Calculated properties

formula & symmetry & system & functional & remark & average electron effective mass [m_e] & experimental value \\
\hline
LaSiGeTaO$_{8}$ & I$\bar{4}$m2, tetragonal & - & DFT-PBE & doubtful & 2.20 & - \\
SnZnCdO$_{4}$ & Imma, orthorhombic & - & PBEsol+U & doubtful: the gap is so narrow that the bands may be inverted & 0.15 & - \\
boron nitride & P$\bar{6}$m2, hexagonal & freestanding sheet, 2L & r2SCAN+rVV10 & doubtful: two programs disagree under rev-vdW-DF2 & 0.48 & - \\
AgNbO3 & R-3 & - & DFT-PBE & - & 1.73 & - \\
Sr2NF & R-3m & - & DFT-PBE & - & 0.33 & - \\
TiHg$_{4}$GeSe$_{8}$ & C2, monoclinic & - & DFT (LDA) & - & 0.17 & - \\
Li$_{4}$GeS$_{2}$O$_{2}$ & Cmcm, orthorhombic & - & vdW-DF & doubtful & 0.67 & - \\
ordered Cd$_{0.2}$Hg$_{0.2}$Zn$_{0.6}$S & R3m, rhombohedral & - & DFT-PBEsol & - & 0.12 & - \\
Ca$_{4}$As$_{2}$Se & P$\bar{6}$m2, hexagonal & - & DFT-PBE & doubtful & 0.19 & - \\
AlGa$_{3}$In$_{2}$As$_{5}$P & P1, triclinic & - & PBE+D3 & - & 0.03 & - \\
ordered Rb$_{0.5}$K$_{0.5}$HInBP$_{2}$O$_{9}$ & P1, triclinic & - & LAK & - & 0.55 & - \\
Al$_{4}$GaInN$_{6}$ & Cm, monoclinic & - & DFT-PBE & - & 0.27 & - \\
ordered PbS$_{0.8}$Se$_{0.2}$ & Immm, orthorhombic & - & DFT (LDA) & doubtful: the gap is so narrow that the bands may be inverted & 0.11 & - \\
ordered InSe$_{0.5}$S$_{0.5}$ & R3m, rhombohedral & freestanding sheet, 4L & PBE+D3(BJ) & - & 0.17 & - \\
Al$_{12}$P$_{9}$Sb$_{2}$As & Cm, monoclinic & - & DFT-PBE & doubtful & 0.34 & - \\
In$_{3}$Al$_{2}$ScN$_{6}$ & C2/m, monoclinic & - & DFT-PBEsol & - & 0.20 & - \\
HgPdCs$_{2}$I$_{6}$ & I4/mmm, tetragonal & - & DFT-PBE & - & 0.48 & - \\
ordered ZnS$_{0.2}$Se$_{0.4}$Te$_{0.4}$ & Cm, monoclinic & - & DFT-PBE & - & 0.09 & - \\
ordered Na$_{0.75}$Li$_{0.25}$NbO$_{3}$ & R3, rhombohedral & - & rSCAN & - & 1.06 & - \\
BiSbTe$_{3}$ & R3m, rhombohedral & freestanding sheet, 2L & r2SCAN+D3(BJ) & - & 0.11 & - \\
Ga4AlP2As3 & Cm & - & DFT (r2SCAN) & - & 0.32 & - \\
InTe & R3m & sheet, 2 layers & r2SCAN+D3(BJ) & - & 0.32 & - \\
GaAl$_{2}$BAs$_{4}$ & P$\bar{4}$2m, tetragonal & - & DFT-PBEsol & - & 0.22 & - \\
ScLaBiFeO6 & R3 & - & DFT-PBE & not the ground state; doubtful & 2.92 & - \\
Al$_{2}$InScO$_{6}$ & Cm, monoclinic & - & DFT-PBEsol & - & 0.38 & - \\
ZnCaCd$_{2}$Mg$_{2}$O$_{6}$ & Cm, monoclinic & - & DFT-PBEsol & - & 0.25 & - \\
InScSe$_{3}$ & P3m1, trigonal & - & optB88-vdW & - & 0.18 & - \\
Hg2Zn3SeTe4 & Imm2 & - & PBE+D3 & - & 0.05 & - \\
Ga$_{3}$In$_{2}$AlP$_{6}$ & Cm, monoclinic & - & r2SCAN+rVV10 & doubtful & 0.33 & - \\
antimony(III) selenide & Pnma, orthorhombic & - & PBE+D3(BJ) & doubtful & 0.17 & electron mass = 2.2 m_e \\
In$_{6}$Se$_{5}$S & Cm, monoclinic & - & DFT (r2SCAN) & - & 0.13 & - \\
HfZrTi2O8 & Amm2 & - & DFT-PBEsol & doubtful & 1.01 & - \\